Computed values

| crystal | space group | system | functional | result |
|---|---|---|---|---|
| Zn2SeS | Cm | - | r²SCAN | cell length a 14.48 Å; lattice parameter b 3.904 Å; c-axis lattice parameter 6.757 Å; density 4.753 g/cc; average distance from each atom to its closest neighbor 2.367 Å; β (conventional cell) 117.8 degrees |
| InGaTe2 | - | sheet, two layers, turned 180°, Te over a hollow | PBE+D3(BJ) | cell length a 4.192 Å; average distance from each atom to its closest neighbor 2.692 Å; height difference Δz between the highest and lowest atoms 13.71 Å; center-to-center interlayer distance 8.402 Å |
| niobium disulfide | - | two-dimensional structure, bilayer, 0° twist, S at the hollow site | PBE+D3(BJ) | cell length a 3.304 Å; average distance from each atom to its closest neighbor 2.467 Å; height difference Δz between the highest and lowest atoms 9.064 Å; center-to-center interlayer distance 5.928 Å |
| HfSTe | - | two-dimensional structure, two monolayers in the same orientation, sulfur above hafnium | PBE+D3(BJ) | cell length a 3.667 Å; average distance from each atom to its closest neighbor 2.665 Å; height difference Δz between the highest and lowest atoms 9.873 Å; center-to-center interlayer distance 6.468 Å |